Calculated properties

Task: estimate the SCAN+rVV10 result for a Br atom occupying a Ge lattice site (Br_Ge) in half-Heusler TiPtGe in F4̄3m (on 1 of 8 sublattice sites) (remark: doubtful: it includes the strain energy of another functional's geometry).
Answer: substitution energy E_sub 4.4 eV

Task: estimate the GGA-PBEsol result for a (101̄0) slab of Li₂NbF₆ in P3̄1m (4.3 Å thick film).
Answer: N(E) within ~0.2 eV of EF 1.598 states/eV per atom

Task: estimate the HSEsol result for a (311) slab of Mn₃Pt in Pm3̄m (5.4 Å thick film) (remark: doubtful: it includes the strain energy of another functional's geometry).
Answer: E_surf 0.5 J/m²

Q: What does r2SCAN+rVV10 give for the (110) surface of Ag2HgGeSe2Te2 in Fmm2 (12.3 Å film) (remark: doubtful: the cells may differ in a second way, such as a distortion that only some of them made, so their differences needn't come from the stated change)?
A: The valence band maximum below the vacuum level is 5.7 eV.